Simulation summary

- amorphous Al₂O₃ bearing 7.2 fluorine atoms per square nanometer, surface Al atom (bonded to F and 4 O, and to F of the adsorbate; 1.8 Å below the adsorbate-free surface's top heavy atom) beside intact adsorbed CHF3, θ = 0.90 nm⁻²: PBEsol ΔSCF on r²SCAN+rVV10 geometries (remark: its lab check passed, but had no case like this; one small patch, and a learned potential made the glass; the surface is metastable, as it has a lower form) Al 2p3/2 core-level shift with respect to the substrate line 0.91 eV